Simulation summary

formula & method & remark & thermochemical threshold energy at 0 K [eV] \\
\hline
gas-phase dissociative ionization e⁻ + ZrCl2(NMe2)2 → ZrCl(NMe2)2⁺ + Cl + 2 e⁻ & ωB97M-V//ωB97X-D3(BJ) & not checked against measurements & 11.17 \\